{"formula": "OH-terminated amorphous HfO2 (6.7 OH nm⁻²)", "case": "tetrakis(dimethylamido)hafnium adsorbed on a full inhibitor layer of ethanol (bound by EtOH + OH* → C2H5O* + H2O; 5.9 per nm²), less one molecule per cell,, 1.19 nm² supercell, gas pressure 10 Pa", "xc": "transition-state theory on optB88-vdW//r2SCAN+rVV10", "remark": "not checked against measurements; one patch of a glass that a learned potential made; with estimated vibrations", "log10 of the equilibrium fractional coverage by the intact molecule, ignoring reactions (250 °C)": -5.5}
{"formula": "pristine W(110)", "case": "reaction pyrrole → C4H4N* + H* (by C-H scission), in-plane cell area 1.13 nm²", "xc": "rev-vdW-DF2//r2SCAN+rVV10", "remark": "not checked against measurements", "reaction energy (from the separated reactants to the adsorbed products) [eV]": -2.62}